DFT results

compound; space group; case; theory; remark; result
NiAg₃In₆; No. 156; -; r²SCAN; -; density of states within about 0.4 eV of the Fermi level 0.345 states/eV per atom
Pb₂AsI; No. 160; substitutional P on the As site, substituted fraction x = 1/7; r²SCAN+SOC; -; density of states within about 0.4 eV of the Fermi level 0.110 states/eV per atom
BaSr₃Pd; No. 221; substitutional Ag on the Pd site, with 25% silver; r²SCAN; -; density of states within about 0.4 eV of the Fermi level 0.845 states/eV per atom
SnTiO₃; No. 6; substitutional Bi on the Sn site, substituted fraction x = 1/6; r²SCAN; -; substitution energy 0.99 eV
BaUSi₂O₈; No. 63; neutral native O interstitial, 24-atom host supercell; SCAN+rVV10; doubtful; net spin moment of the cell 2.001 μB
MgCu2SiS4; Pmn21; Pb substituting for Si, 1 in 4; LDA; doubtful: it includes the strain energy of another functional's geometry; substitution energy 2.24 eV
Co₃NiO₈; No. 166; freestanding sheet, 1L; rVV10; -; net magnetic moment 0.25 μB per atom
BiSbTe₂Se; -; freestanding sheet; HSE06@PBE; -; theoretical band gap 1.06 eV
Co₃NiCu₂; No. 187; -; EAM (force field); -; "elastic constant C44 52.95 GPa; Poisson's ratio (Hill average) 0.310; longitudinal speed of sound in a polycrystal 5.140 km/s; transverse speed of sound in a polycrystal 2.700 km/s; elastic Debye temperature 399.8 K"
(0001)-oriented Ti₂V₄W₃ surface; No. 164; thickness t = 8.0 Å; r²SCAN; -; work function 4.22 eV
rhombohedral Bi₂Se₃; No. 166; substitutional Ni on the Bi site, substituted fraction x = 1/14; r²SCAN+rVV10; -; "lattice constant a 4.100 Å; lattice constant c 29.00 Å; mean distance from the doped site to its 6 nearest neighbours 2.638 Å; change in volume per atom -3.072 %"
(100)-oriented HfCuSiAs surface; No. 129; thickness t = 3.6 Å; r²SCAN; -; surface energy 1.49 J/m²
Zr₈GaCo₃; No. 89; -; LDA; doubtful: it includes the strain energy of another functional's geometry; formation energy -0.29 eV per atom
(311)-oriented ScRh₃ surface; No. 221; thickness t = 5.8 Å; r²SCAN; -; density of states within about 0.2 eV of the Fermi level 1.067 states/eV per atom
stannite Cu₂HgSnTe₄; -; -; PBE0; -; "theoretical widest gap near the Fermi level 0.981 eV; theoretical gap between filled and empty levels 0.981 eV"
Ti₃Ni₂Si₄; No. 12; substitutional Fe on the Ni site, substituted fraction x = 1/8; r²SCAN; -; density of states within about 0.4 eV of the Fermi level 0.533 states/eV per atom
SrAgSi; No. 119; neutral antisite Si on the Ag sublattice, 30-atom host supercell; PBEsol; -; density of states within about 0.4 eV of the Fermi level 0.493 states/eV per atom
Rb₂NaLiTe₂; No. 115; neutral missing Te atom, 24-atom host supercell; r²SCAN; -; "mean outward shift of the defect site's first shell of neighbours -0.080 Å; largest shift of a host atom 0.399 Å"
Y₅CuIn₄; No. 123; -; PET-OMat-S (machine-learned potential); -; "elastic constant C44 41.39 GPa; Poisson's ratio (Hill average) 0.284; longitudinal speed of sound in a polycrystal 3.924 km/s; transverse speed of sound in a polycrystal 2.155 km/s; elastic Debye temperature 242.9 K"
TaNb3C2N2; P-6m2; neutral Ta vacancy, 32-atom cell, from the pure elements; PET-OMat-S (machine-learned potential); -; formation energy 4.33 eV
Cs5HBr4; I4/mmm; -; HSE06; -; theoretical band gap 3.64 eV
Ge4TeSe3; R-3m; -; r²SCAN+rVV10; doubtful: it includes the strain energy of another functional's geometry; energy of mixing from GeTe and GeSe in the R-3m structure 5.911 meV/atom
(10-10)-oriented Sc₂Fe₃Al surface; No. 194; thickness t = 4.3 Å; PBEsol; -; net magnetic moment 0.85 μB per atom
AuAlS₂; No. 13; -; r²SCAN; -; "lattice constant a 6.961 Å; lattice constant b 3.553 Å; lattice constant c 6.134 Å"